Computed values

r2SCAN predicts that CsCl-type LuCd in Pm-3m has a nearest neighbours (Lu–Cd) of 3.15 Å.